DFT results

boron nitride [No. 187] was studied in r2SCAN+rVV10, where its total energy per atom referenced to the zinc-blende (B3) structure equals -25.39 meV per atom.